Simulation summary

Ge4Te3Se4 in P-3 | r2SCAN+rVV10 | net spin moment 0.00 μB/atom
Al2Tb3Pr3Br6(100) slab in Fmmm | r2SCAN meta-GGA | ΔE_ads of undissociated H2 at the r²SCAN level -0.30 eV
WSi2N4 in R3m | r2SCAN meta-GGA | energy relative to competing phases 28 meV atom⁻¹ | E_coh 6.28 eV/atom
Hf2LiN3 in C2/m | HSE06 hybrid DFT | theoretical energy gap 1.53 eV
Sr10As2S7 in P21/c | HSE06 hybrid DFT | theoretical energy gap 1.82 eV
MoSn3AlCd3Cu8Se12S4 in Pm | r2SCAN meta-GGA | formation energy from the elements -0.46 eV/atom
magnesium sulfide(120) slab in P4 | r2SCAN meta-GGA | surface energy σ 0.51 J/m^2
SnKIBr2 in Pnma | r2SCAN meta-GGA | net spin moment 0.00 μB/atom